Computed values

| formula | symmetry | system | functional | remark | result |
|---|---|---|---|---|---|
| ordered ZnSe₀.₂₅S₀.₇₅ | P4̄3m | Pb_Zn defect, ordered alloy | r2SCAN with HSE06 band edges | such peaks were too low in GaN | peak photon energy emitted if electron capture by the +1 charge state is radiative 1.65 eV |
| ordered GeSe₀.₂₅S₀.₇₅ | P1̄ | Sn_S defect, ordered alloy, Wyckoff position 2i, coordinated by 3 Ge at an average distance of 2.43 Å | r2SCAN+rVV10 with HSE06 band edges | a charge may not be stable; such peaks were too low in GaN | emission maximum assuming radiative hole capture by a center of charge -1 0.57 eV |
| 2H-MoTe₂ | - | Tiᵢ defect | r2SCAN+rVV10 with HSE06 band edges | a lower state may be missing; such peaks were too low in GaN | emission maximum assuming radiative hole capture by a center of charge +1 0.70 eV |
| greenockite (CdS) | - | Ptᵢ defect | r2SCAN+rVV10 with HSE06 band edges | a lower state may be missing; such peaks were too low in GaN | peak photon energy emitted if electron capture by the +1 charge state is radiative 1.05 eV |